Calculated properties

When C15H16AgN3O3S [P-1] is calculated with r2SCAN+rVV10, the mean atoms-in-molecules (AIM) basin volume for Ag is 20.7 Å^3, the mean atoms-in-molecules (AIM) basin volume for C is 9.6 Å^3, the mean atoms-in-molecules (AIM) basin volume for O is 16.7 Å^3, the mean atoms-in-molecules (AIM) basin volume for N is 13.0 Å^3, the mean atoms-in-molecules (AIM) basin volume for H is 6.0 Å^3 and the mean atoms-in-molecules (AIM) basin volume for S is 21.2 Å^3.
We ran r²SCAN on monoclinic Pt13In9 [C2/m] and found that its mean atoms-in-molecules (AIM) basin volume for Pt is 19.5 Å^3 and its mean atoms-in-molecules (AIM) basin volume for In is 15.0 Å^3.
We ran r²SCAN on trigonal Rb3Na2HgF9 [P-3m1] and found that its mean atoms-in-molecules (AIM) basin volume for Rb is 25.6 Å^3, its mean atoms-in-molecules (AIM) basin volume for Na is 7.6 Å^3, its mean atoms-in-molecules (AIM) basin volume for Hg is 14.1 Å^3 and its mean atoms-in-molecules (AIM) basin volume for F is 16.3 Å^3.
When monoclinic TiCoSi [P21/m] is calculated with r²SCAN, the mean atoms-in-molecules (AIM) basin volume for Ti is 9.8 Å^3, the mean atoms-in-molecules (AIM) basin volume for Co is 13.4 Å^3 and the mean atoms-in-molecules (AIM) basin volume for Si is 15.4 Å^3.
When monoclinic RbCe2SbS8 [Cm] is calculated with r2SCAN+rVV10, the mean atoms-in-molecules (AIM) basin volume for Rb is 25.3 Å^3, the mean atoms-in-molecules (AIM) basin volume for Ce is 17.9 Å^3, the mean atoms-in-molecules (AIM) basin volume for Sb is 25.8 Å^3 and the mean atoms-in-molecules (AIM) basin volume for S is 27.9 Å^3.
We ran r²SCAN on monoclinic Ba4YPt3O12 [C2/m] and found that its mean atoms-in-molecules (AIM) basin volume for Ba is 23.5 Å^3, its mean atoms-in-molecules (AIM) basin volume for Y is 11.7 Å^3, its mean atoms-in-molecules (AIM) basin volume for Pt is 12.2 Å^3 and its mean atoms-in-molecules (AIM) basin volume for O is 13.3 Å^3.
We ran r²SCAN on monoclinic Na4CeO4 [C2/m] and found that its mean atoms-in-molecules (AIM) basin volume for Na is 9.4 Å^3, its mean atoms-in-molecules (AIM) basin volume for Ce is 16.1 Å^3 and its mean atoms-in-molecules (AIM) basin volume for O is 19.7 Å^3.
When monoclinic Sn(BF4)I [C2/m] is calculated with r2SCAN+rVV10, the mean atoms-in-molecules (AIM) basin volume for Sn is 26.8 Å^3, the mean atoms-in-molecules (AIM) basin volume for B is 1.0 Å^3, the mean atoms-in-molecules (AIM) basin volume for I is 44.0 Å^3 and the mean atoms-in-molecules (AIM) basin volume for F is 15.5 Å^3.